Calculated properties

TiSi2 (titanium disilicide) in Cmcm, No. 63, I diffusing interstitially, minimum-energy state with I replacing and expelling an Si atom, at the highest saddle for diffusion within the (010) plane, 2 Ti and 8 Si around I, displaced host Si by r2SCAN → closest I-Ti contact 2.57 angstrom, closest I-Si contact 2.68 angstrom, off-centre distance of iodine from the closest ideal silicon site (vacated) 1.25 angstrom, jump length of I 2.12 angstrom